Computed values

r2SCAN+rVV10 predicts that MoO2Cl2 adsorbed on a full inhibitor layer of aniline (bound by aniline → C6H6N* + H*; 1.7 per nm²), less one molecule per cell, on clean amorphous HfO$_2$ (1.19 nm² of surface per supercell) (remark: not checked against measurements; one patch of a glass that a learned potential made; the reference layer relaxed to a lower form) has a molecular adsorption energy (negative if bound) of -2.24 eV.